Computed values

At the HSE06 hybrid DFT level, the Ru interstitial in 3R-molybdenum disulphide (R3m, No. 160) (remark: a lower state may be missing; less sure for a partly filled d or f shell; a charge may not be stable; this method missed its lab check) shows a transition level above valence band (-1/-2) of 1.17 eV and a transition level below conduction band (-1/-2) of 0.17 eV.